DFT results

Be$_{2}$PN$_{3}$ (Cmc2$_{1}$) / WC (remark: doubtful: it includes the strain energy of another functional's geometry) / enthalpy of formation -1.1 eV per atom
Cd3Hg3Se2S4 (Cm) / rev-vdW-DF2 (remark: doubtful: it includes the strain energy of another functional's geometry) / enthalpy of formation -0.4 eV per atom
Y4AsN3 (Pm-3m) / r²SCAN / enthalpy of formation -1.5 eV per atom
BaHgO$_{2}$ (P6$_{3}$/mmc) / r²SCAN+D3(BJ)-ATM / enthalpy of formation -1.8 eV per atom
Gd$_{5}$YAg$_{4}$Al$_{2}$ (I4/mmm) / SevenNet-0 (machine-learned potential) / enthalpy of formation -0.4 eV per atom
ordered Mg$_{0.5}$Cd$_{0.25}$Zn$_{0.25}$Se (Amm2) / HSE06 / enthalpy of formation -1.1 eV per atom
K2TiRuF6 (Fm-3m) / SevenNet-0 (machine-learned potential) / enthalpy of formation -2.3 eV per atom
ordered Ge$_{0.75}$Si$_{0.25}$ (R3m) / HSE06 (remark: doubtful: it includes the strain energy of another functional's geometry) / enthalpy of formation 0.0 eV per atom
ordered Na$_{0.5}$Li$_{0.5}$RbS (C2) / PBEsol+D3(BJ) (remark: doubtful: it includes the strain energy of another functional's geometry) / enthalpy of formation -1.1 eV per atom
Sc$_{2}$Si$_{2}$Se$_{7}$ (C2/m) / MACE-MPA-0 (machine-learned potential) / enthalpy of formation -0.8 eV per atom
Mg3Sc4Ti (P4/mmm) / HSE06 (remark: doubtful: it includes the strain energy of another functional's geometry) / enthalpy of formation 0.0 eV per atom
IrPt$_{2}$ (P$\bar{3}$m1) / LDA / enthalpy of formation 0.1 eV per atom
K2Sn2Se5O (P1) / MACE-MPA-0 (machine-learned potential) / enthalpy of formation -0.8 eV per atom
CsRb3Pb4I12 (Pm) / GGA-PBEsol / enthalpy of formation -1.2 eV per atom
BaLa$_{2}$Au (P4mm) / PET-MAD-S 1.6 (machine-learned potential) / enthalpy of formation -0.4 eV per atom
BaNbSbO$_{6}$ (Cm) / HSE06 / enthalpy of formation -2.4 eV per atom
MgScCu3Ag (R3m) / PET-OMat-S (machine-learned potential) / enthalpy of formation -0.2 eV per atom
TiSi$_{2}$O$_{6}$ (P$\bar{3}$1m) / r²SCAN / enthalpy of formation -3.0 eV per atom
InPt2Si2 (C2/m) / rev-vdW-DF2 / enthalpy of formation -0.4 eV per atom
CsLiHgF$_{6}$ (P312) / r²SCAN+D3(BJ)-ATM / enthalpy of formation -1.9 eV per atom
SrS$_{2}$ (I4/mcm) / GGA-PBEsol / enthalpy of formation -1.5 eV per atom
NaAlP$_{2}$SeS$_{5}$ (P1) / PET-MAD-S 1.6+D3(BJ) (machine-learned potential) / enthalpy of formation -0.8 eV per atom
W$_{2}$MoSi$_{6}$ (Fmmm) / HSE06 (remark: doubtful: it includes the strain energy of another functional's geometry) / enthalpy of formation -0.4 eV per atom
SiSSe (Cc) / r²SCAN / enthalpy of formation -0.6 eV per atom
HfIrCuSn (I-4m2) / PET-OMAD-S (machine-learned potential) / enthalpy of formation -0.5 eV per atom
In$_{6}$N$_{5}$P (P31m) / HSE06 (remark: doubtful: it includes the strain energy of another functional's geometry) / enthalpy of formation 0.1 eV per atom
InGa2Al3As4Bi2 (Cm) / HSE06 / enthalpy of formation -0.3 eV per atom
Nb$_{6}$C$_{2}$ON$_{3}$ (Cm) / MACE-MPA-0 (machine-learned potential) (remark: doubtful: it relaxed to a cell whose proportions differ from the given one's by over 8%) / enthalpy of formation -0.8 eV per atom
Ga$_{3}$Al$_{2}$N$_{2}$As$_{3}$ (R3m) / r²SCAN+D4 (remark: doubtful: it includes the strain energy of another functional's geometry) / enthalpy of formation -0.3 eV per atom
HfPdGa (P$\bar{6}$m2) / HSE06 / enthalpy of formation -0.8 eV per atom
Mg2Sc2Au3Zn (P-4m2) / GGA-PBEsol / enthalpy of formation -0.7 eV per atom
CsBaHgSb (F$\bar{4}$3m) / r²SCAN / enthalpy of formation -0.7 eV per atom